DFT results

According to r²SCAN+rVV10, YMg2Bi2 (space group P-3m1) has a plasma frequency of 3.67 eV, a rms Fermi velocity of 5.75 ×10⁵ m/s, a resistivity times mean free path of 22.4 ×10⁻¹⁶ Ω m², a lowest plasma frequency of 0.95 eV, a highest plasma frequency of 4.44 eV and a resistivity times mean free path along best axis of 15.4 ×10⁻¹⁶ Ω m².
At the r²SCAN level, Ba3Sr4Ag (space group P4/mmm) shows an electrons per atom (filled shells, Ba 5p) of 6.0, a band centre from the Fermi level (filled shells, Ba 5p) of -14.74 eV, an electrons per atom (filled shells, Ag 4d) of 9.9 and a band centre from the Fermi level (filled shells, Ag 4d) of -4.76 eV.
According to r²SCAN+rVV10, Cs2K2BeP2 (space group R-3m) has a nearest neighbours (Be–P) of 1.98 Å, a nearest neighbours (K–P) of 3.40 Å and a nearest neighbours (Cs–P) of 3.57 Å.
According to r²SCAN, monoclinic Ca2Ni2Ga intermetallic (space group C2/c, no. 15) has a unscreened plasma energy of free electrons of 2.51 eV, a least unscreened plasma energy over polarisations of 1.80 eV, a lowest plasmon of 12.00 eV, a plasmonic quality −ε1/ε2 at 633 nm of 0.37, a sunlight absorbed by an opaque piece of 39 % and a daylight through a 10 nm film of 31 %.